[DFT-r2SCAN] CuLaCaSe2S [Cmcm]: bulk modulus = 53 GPa
[r2SCAN+rVV10] BiPtNi [P-3m1]: states at the Fermi level = 0.62 per eV per atom